Q: What does r2SCAN give for manganese germanide (Mn$_5$Ge$_3$) [P6$_3$/mcm]?
A: The formation energy is -0.19 eV per atom.

Task: estimate the r²SCAN+rVV10 with HSE06 band edges result for I4/mmm Ba2ZnN2(110) on I-42d AgAlTe2(110).
Answer: valence band offset E$_v$(film) − E$_v$(substrate) -0.0560 eV and conduction band offset E$_c$(film) − E$_c$(substrate) -0.834 eV

Task: estimate the r²SCAN+rVV10 with HSE06 band edges result for a ZrSiS(001) (P4/nmm)/ZnSnP$_2$(100) (I-42d) stack (remark: this method failed a lab check: a barrier's change between two metals on one substrate).
Answer: Φ$_{Bn}$ 0.480 eV and Φ$_{Bp}$ 1.24 eV

Q: What does r²SCAN+rVV10 give for Pm-3m KZnF3(110) on Fm-3m ThO2(110)?
A: The interfacial work of separation is 0.910 J m-2, the shortest distance across the interface is 2.46 angstrom and the interface dipole potential is 1.59 eV.

Task: estimate the r²SCAN+rVV10 result for P63/m Si3N4(10-10) on Fm-3m BaF2(111).
Answer: interfacial work of separation 1.40 J m-2, shortest distance across the interface 1.66 angstrom and interface dipole potential 1.47 eV

Q: What does HSE06 give for Li2SiS3 [Cmc21]?
A: The theoretical minimum vertical gap between the valence and conduction bands is 4.35 eV.

Task: estimate the r²SCAN+rVV10 with HSE06 band edges result for La$_2$Pd$_2$O$_5$(100) (P4$_2$/m) deposited on SrZnO$_2$(001) (Pnma).
Answer: valence band offset E$_v$(film) − E$_v$(substrate) 0.865 eV and conduction band offset E$_c$(film) − E$_c$(substrate) -0.129 eV

Task: estimate the r²SCAN+rVV10 result for the Au(111) (Fm-3m)/GaSb(111)A (F-43m) interface (remark: this method failed a lab check: work of separation).
Answer: interfacial work of separation 1.19 J m-2